Calculated properties

VPtSe3Te (Cm) | r2SCAN+D3(BJ) | electronic density of states near the Fermi level (within about 0.2 eV) 0.182 states/eV per atom | spin polarization ratio near the Fermi energy 15.06 % | maximum local spin moment 1.361 μ_B
BaPd2Sb2 (#139), +2.4% uniaxial strain parallel to [100] | HSE06 | electronic density of states near the Fermi level (within about 0.2 eV) 0.358 states/eV per atom
ZrAu3 (Pmmn), +3% biaxial strain in the (010) plane, other dimensions held | HSE06 | electronic density of states near the Fermi level (within about 0.2 eV) 0.422 states/eV per atom | energy difference ΔE with respect to the unstrained lattice 33.10 meV/atom | direction-averaged in-plane stress σip (positive for tension) 8.987 GPa
TiRh7 (#225), +1% equibiaxial strain in (110) | MS-B86bl (remark: doubtful: the k-mesh, or the interpolation on it, may be too coarse) | electronic density of states near the Fermi level (within about 0.2 eV) 0.844 states/eV per atom
Cu3BiTe4 (#215) | PBEsol | electronic density of states near the Fermi level (within about 0.2 eV) 0.588 states/eV per atom
η-AuSn4 (#68), +3% uniaxial strain parallel to [010] | r²SCAN | electronic density of states near the Fermi level (within about 0.2 eV) 0.423 states/eV per atom | applied uniaxial stress (σ > 0 for tension) 1.684 GPa
CrMnCo4Al2 (#166) | r²SCAN | electronic density of states near the Fermi level (within about 0.2 eV) 0.644 states/eV per atom | spin polarization ratio near the Fermi energy 85.55 % | maximum local spin moment 3.022 μ_B
ordered Cs1.5Rb1.5Bi (#156), +1.6% equibiaxial strain in (0001) | vdW-DF2 | electronic density of states near the Fermi level (within about 0.2 eV) 0.795 states/eV per atom
Zr2CoNiSb2 (#115), constrained to the Zr2CoNiBi2 lattice | r²SCAN | electronic density of states near the Fermi level (within about 0.2 eV) 0.463 states/eV per atom | modulus of rigidity (Hill average) 63.33 GPa | Young's modulus (Voigt–Reuss–Hill average) 158.3 GPa | c11 185.8 GPa | c12 77.01 GPa | c13 53.63 GPa
La2P (#139), -1.5% equibiaxial strain in (001) | LDA | electronic density of states near the Fermi level (within about 0.2 eV) 1.149 states/eV per atom | energy difference ΔE with respect to the unstrained lattice 5.152 meV/atom | direction-averaged in-plane stress σip (positive for tension) -2.199 GPa
Ta2Nb2CN3 (#8), -1% uniaxial strain parallel to [100] | LAK | electronic density of states near the Fermi level (within about 0.2 eV) 0.313 states/eV per atom
Ca3Hg2As4 (C2/m), on the lattice of Ca3Zn2As4 | LDA | electronic density of states near the Fermi level (within about 0.2 eV) 0.153 states/eV per atom